Formula & Space group & System & Theory & Result \\
\hline
As1 Ga2 Sb1 & R3m & 4/4 SL & PET-OMat-S (machine-learned potential) & mean lattice thermal conductivity at 300 K 12.11 W/(m K); lattice thermal conductivity across the c axis at 300 K 13.77 W/(m K); lattice thermal conductivity along the c axis at 300 K 8.797 W/(m K); mean lattice thermal conductivity at 300 K with a single isotope of each element 12.29 W/(m K) \\
Cl2 H1 K3 & P$\bar{3}$m1 & - & r²SCAN+rVV10 & hole mass (harmonic mean over directions) 5.439 m_e \\
Cd3 Mg1 Se1 Te3 & R3m & - & DFT-PBEsol & volume 32.2 Å³ per atom \\
V5Zn & Cmmm & on the lattice of V5Au & DFT-PBEsol & lowest optical phonon at the zone centre (negative if imaginary) 119.4 cm⁻¹ \\
Ag2CdSiSe3Te & Cm & -1.5% biaxial strain in the (100) plane & DFT-r2SCAN & volume 26.6 Å³ per atom \\
In1 S1 Te1 & Cmcm & at 4.5 GPa & DFT-HSE06 & lowest optical phonon at the zone centre (negative if imaginary) 24.88 cm⁻¹ \\
C1 Mn2 & I4/mcm & - & DFT-PBEsol & net magnetic moment 0.18 μB per atom \\
Ag1 Ga1 Zr4 & I422 & - & DFT-r2SCAN & lowest optical phonon at the zone centre (negative if imaginary) 100.8 cm⁻¹ \\
S & P3$_{2}$21 & shear strain of +1.2% between the [1$\bar{1}$00] and [11$\bar{2}$0] directions & r²SCAN+D3(BJ) & lowest optical phonon at the zone centre (negative if imaginary) 21.83 cm⁻¹ \\
Ca2IrPtN2 & Pmmm & - & DFT-PBEsol & longitudinal speed of sound in a polycrystal 4.895 km/s; transverse speed of sound in a polycrystal 2.643 km/s; elastic Debye temperature 346.2 K \\
Fe1 Ir5 & Cmmm & uniaxial strain ∥ [100]: +2.4% & DFT-r2SCAN & density of states within about 0.4 eV of the Fermi level 0.901 states/eV per atom; highest zone-centre vibration of the computed cell 219.1 cm⁻¹; largest spin moment on one atom 3.260 μB; energy relative to the unstrained cell 8.993 meV/atom; uniaxial stress, positive in tension 8.656 GPa \\
ScYS3 & R3c & - & DFT (LDA) & computed smallest direct gap 1.872 eV \\